Computed values

Within r2SCAN, Fe2Pt2Ni5 (001) (space group No. 12) (film thickness 6.2 Å) is found to have a WF of 5.0 eV.